First-principles data

With DFT-r2SCAN, we obtain for quadruple perovskite NaMn7O12 [Im-3] a net moment of 1.30 μB per atom.
With DFT-r2SCAN, we obtain for hexagonal Th2Ru12As7 [P-6] a net moment of 0.00 μB per atom.
With DFT-r2SCAN, we obtain for tetragonal Zr2Pd9Hg [P4/mmm] a net moment of 0.00 μB per atom.
Calculations on orthorhombic CsLa3O5 [Pnma] with DFT-r2SCAN yield a net moment of 0.00 μB per atom.
Calculations on orthorhombic Sc2Te3 [Fddd] with DFT-r2SCAN yield a net moment of 0.00 μB per atom.
With r2SCAN+rVV10, we obtain for hexagonal PrIr3B2 [P6/mmm] (remark: 4f moments left out) a net moment of 0.00 μB per atom.
Calculations on orthorhombic BaPd3Si [Imma] with r2SCAN+rVV10 yield a net moment of 0.00 μB per atom.
Calculations on tetragonal Ag4SiSe4 [I-4] with DFT-r2SCAN yield a net moment of 0.00 μB per atom.